Crystal  System  Method  Remark  Result
N2 on clean monoclinic HfO2(001)  intact molecule, surface coverage 0.95 nm^-2  r²SCAN+rVV10  the surface is metastable, as it has a lower form  energy cost of deforming the surface to its adsorbed geometry 0.04 eV; ΔE_def of the adsorbate 0.00 eV; interaction energy (E_int) of the distorted fragments, adsorbate and surface -0.47 eV; nonlocal dispersion contribution to the adsorption energy -0.14 eV; zero-point energy change upon adsorption (ΔZPE) 0.04 eV; highest harmonic wavenumber of the adsorbate 2421 cm^-1
PH3 adsorbed on GaAs(100)-(2×2), ending in As-S pairs  coverage 0.78 per nm², intact  r²SCAN+rVV10  a bond of the surface opens  energy cost of deforming the surface to its adsorbed geometry 0.92 eV; ΔE_def of the adsorbate 0.13 eV; interaction energy (E_int) of the distorted fragments, adsorbate and surface -1.50 eV; nonlocal dispersion contribution to the adsorption energy -0.21 eV; zero-point energy change upon adsorption (ΔZPE) 0.09 eV; highest harmonic wavenumber of the adsorbate 2451 cm^-1
W(CO)6 on Si(100)-(2×1) with each dimer atom capped by a single F  intact molecule, surface coverage 0.85 nm^-2  r²SCAN+rVV10  -  energy cost of deforming the surface to its adsorbed geometry 0.01 eV; ΔE_def of the adsorbate 0.04 eV; interaction energy (E_int) of the distorted fragments, adsorbate and surface -0.69 eV; nonlocal dispersion contribution to the adsorption energy -0.42 eV
CO/fluorinated anatase-TiO2(001), 4.7 nm⁻² terminal F  intact molecule, surface coverage 0.78 nm^-2  r²SCAN+rVV10  the real surface's reconstruction is left out  energy cost of deforming the surface to its adsorbed geometry 0.42 eV; ΔE_def of the adsorbate 0.00 eV; interaction energy (E_int) of the distorted fragments, adsorbate and surface -0.70 eV; nonlocal dispersion contribution to the adsorption energy -0.16 eV; zero-point energy change upon adsorption (ΔZPE) 0.05 eV; highest harmonic wavenumber of the adsorbate 2260 cm^-1
CF2 on the α-cristobalite SiO2(101) facet with 4.9 NH2 moieties per nm²  intact molecule, surface coverage 0.61 nm^-2  r²SCAN+rVV10  the surface is metastable, as it has a lower form; at best metastable, as a reacted form is lower in r2SCAN+rVV10  energy cost of deforming the surface to its adsorbed geometry 0.57 eV; ΔE_def of the adsorbate 0.33 eV; interaction energy (E_int) of the distorted fragments, adsorbate and surface -1.51 eV; nonlocal dispersion contribution to the adsorption energy -0.15 eV; zero-point energy change upon adsorption (ΔZPE) 0.07 eV; highest harmonic wavenumber of the adsorbate 1116 cm^-1
GaEt3 adsorbed on bare AlN(10-10)  intact molecule, surface coverage 1.08 nm^-2  r²SCAN+rVV10  at best metastable, as a reacted form is lower in r2SCAN+rVV10  energy cost of deforming the surface to its adsorbed geometry 0.50 eV; ΔE_def of the adsorbate 1.81 eV; interaction energy (E_int) of the distorted fragments, adsorbate and surface -5.07 eV; nonlocal dispersion contribution to the adsorption energy -0.69 eV
β-Si3N4(10-10) surface bearing 4.5 NH2 and 4.5 NH per nm², with adsorbed O3  intact molecule, surface coverage 0.76 nm^-2  r²SCAN+rVV10  the gap nearly closes, so it's sensitive to the cell and method; at best metastable, as a reacted form is lower in r2SCAN+rVV10  energy cost of deforming the surface to its adsorbed geometry 0.31 eV; ΔE_def of the adsorbate 0.17 eV; interaction energy (E_int) of the distorted fragments, adsorbate and surface -1.23 eV; nonlocal dispersion contribution to the adsorption energy -0.17 eV; zero-point energy change upon adsorption (ΔZPE) 0.00 eV; highest harmonic wavenumber of the adsorbate 1032 cm^-1
N2O adsorbed on bare hexagonal La2O3(0001)  coverage 0.83 per nm², intact  r²SCAN+rVV10  -  energy cost of deforming the surface to its adsorbed geometry 0.00 eV; ΔE_def of the adsorbate 0.00 eV; interaction energy (E_int) of the distorted fragments, adsorbate and surface -0.34 eV; nonlocal dispersion contribution to the adsorption energy -0.15 eV; zero-point energy change upon adsorption (ΔZPE) 0.02 eV; highest harmonic wavenumber of the adsorbate 2346 cm^-1
RuCp2 adsorbed on fluorinated wurtzite ZnO(0001), with 5.6 bridging F per nm²  intact molecule, surface coverage 0.92 nm^-2  r²SCAN+rVV10  the slab has an unscreened polarization field; a bond of the surface opens  energy cost of deforming the surface to its adsorbed geometry 0.39 eV; ΔE_def of the adsorbate 0.03 eV; interaction energy (E_int) of the distorted fragments, adsorbate and surface -1.73 eV; nonlocal dispersion contribution to the adsorption energy -0.54 eV
SiHMe3 adsorbed on bare θ-TaN(0001), ending in Ta  intact molecule, surface coverage 1.12 nm^-2  r²SCAN+rVV10  the surface is metastable, as it has a lower form; at best metastable, as a reacted form is lower in r2SCAN+rVV10  energy cost of deforming the surface to its adsorbed geometry 0.09 eV; ΔE_def of the adsorbate 0.48 eV; interaction energy (E_int) of the distorted fragments, adsorbate and surface -1.58 eV; nonlocal dispersion contribution to the adsorption energy -0.52 eV
atomic N adsorbed on diamond(111), with one H on each top C atom  adsorbate loading of 1.14 per nm²  r²SCAN+rVV10  at best metastable, as a reacted form is lower in r2SCAN+rVV10  energy cost of deforming the surface to its adsorbed geometry 0.00 eV; interaction energy (E_int) of the distorted fragments, adsorbate and surface -0.10 eV; nonlocal dispersion contribution to the adsorption energy -0.06 eV; zero-point energy change upon adsorption (ΔZPE) 0.01 eV
Si(OEt)4 adsorbed on hydroxylated rutile SnO2(110), with 4.7 terminal OH and 4.7 bridging OH per nm²  intact molecule, surface coverage 0.78 nm^-2  r²SCAN+rVV10  -  energy cost of deforming the surface to its adsorbed geometry 0.14 eV; ΔE_def of the adsorbate 0.06 eV; interaction energy (E_int) of the distorted fragments, adsorbate and surface -1.13 eV; nonlocal dispersion contribution to the adsorption energy -0.58 eV